Calculated properties

near-interface C_O with added H in a-SiO2/a-InGaZnO4 (model 2), 6.6 Å into the amorphous InGaZnO4 from interface 1
functional: HISS
remark: one site in one model; a metastable level in HSE06; the glass itself may hold the carrier; the passivant doesn't stay bonded at the defect; includes a wider rearrangement of the stack; the same calculation in HSE06 missed its lab check
ε(+1/0) − E_VBM, a-InGaZnO4: 3.13 eV

oxygen vacancy with incorporated sulfur near the interface between amorphous Al2O3 and the amorphous InGaZnO4 beneath it, 0.2 Å into the amorphous InGaZnO4 from interface 1
functional: HISS
remark: one site in one model; the passivant doesn't stay bonded at the defect; the defect moves or rebonds away from this site; includes a wider rearrangement of the stack; an unsure charge correction; its depth differs with its charge; the same calculation in HSE06 missed its lab check
ε(+6/+4) − E_VBM, a-InGaZnO4: 2.53 eV

oxygen interstitial near the heterointerface of an amorphous HfO2 film on amorphous InGaZnO4, 0.0 Å into the amorphous HfO2 from interface 1, bonded to 2 O at charge +2, bonded to 1 Ga + 1 Hf + 1 Zn at charge -2
functional: HISS
remark: one site in one model; its depth differs with its charge; the same calculation in HSE06 missed its lab check
ε(+2/+1) − E_VBM, a-InGaZnO4: 1.33 eV